Simulation summary

Compound  Case  Method  Remark  Reaction barrier with respect to the adsorbed initial state [eV]  ΔETS (vs. separated reactants) [eV]  Backward activation energy from the adsorbed product complex [eV]
α-cristobalite SiO2(101) with 4.9 single silanols per nm²  reaction O-GaMe2* + Me2NNH2 → O-GaMe(NHNMe2)* + CH4 (co-reactant's ligand exchange; following O-H* + GaMe3 → O-GaMe2* + CH4; the grafted Ga is bonded to one O and one OH of the surface), 1.63 nm² cell  HSE06-D3(BJ)//r2SCAN+rVV10  r2SCAN+rVV10 missed its lab check on barriers  1.30  -0.01  0.82